HSE06 on r²SCAN geometries predicts that an O atom (bonded to 1 In, 1 Ga and 2 Zn at 1.88 to 2.19 Å) in amorphous In-Ga-Zn oxide (In:Ga:Zn = 5:1:6) (defect-free, quenched sample 2) (remark: such values missed their lab check; a learned potential made the glass; the sign means little, as η is near 1) has a ¹⁷O QCC (C_Q) of -2.98 MHz.
r²SCAN+rVV10 gives the reaction Sc* + 3 F* + 2 CO(g) → Sc vacancy + ScF3(CO)2(g) at a top Sc atom (originally bonded to 5 F) on ScF₃(100) at its fivefold site (surface unit cell of 1.62 nm²) (remark: not checked against measurements; the vacancy's form may be peculiar to r2SCAN+rVV10) an energy of the overall reaction per atom removed of 4.28 eV.
hybrid DFT (HSE06) predicts that polar orthorhombic (Pca21) Hf₀.₅Zr₀.₅O₂ with Ca on 9.38% of the cation sites and compensating vacancies on 4.69% of the O sites (relaxed lattice parameters and positions (zero stress), one Zr₁₅Hf₁₄Ca₃O₆₁ SQS, no configurational averaging) (remark: not checked against measurements; the polar phase is strongly distorted; a more distorted form of the stress-free polar phase is lower; the cell is held, and may deform if free) has an orientationally averaged ε∞ of 4.35.
rev-vdW-DF2 predicts that CO adsorbed on Mo(110) precovered with 8.9 C per nm² (1.12 nm² cell) (remark: the surface itself rearranges; the layer rearranges into a higher form than its reference, and a lower one may exist; the layer has a lower arrangement that the search missed; may include a further rebuilding of the surface) has a smallest bond length between C of the adsorbate and Mo of the surface of 2.08 angstrom, a smallest bond length between O of the adsorbate and Mo of the surface of 2.02 angstrom and a d(C–O) in the adsorbate of 1.32 angstrom.